Simulation summary

r²SCAN gives NaMgSeCl [No. 26] an average volume per atom of 27.7 Å^3/atom. r²SCAN gives BaMg₂(PO₄)₂ [No. 14] an εs of 6.7. Boltzmann equation in PET-MAD, on a structure that the potential relaxed and DFT didn't predicts that KGaSe₂ [No. 15] (temperature: 300) has a relative coherence contribution to the lattice thermal conductivity at room temperature (BTE, machine-learned potential) of 12 %, a 4-phonon scattering normalised by total scattering for heat-transporting modes at room temperature (phonon Boltzmann equation, MLFF) of 15 % and a Λ50 at room temperature (phonon BTE, MLIP) of 5.6 nm. r²SCAN predicts that CdI2-type zirconium diselenide has a formation energy from the elements of -1.58 eV/atom.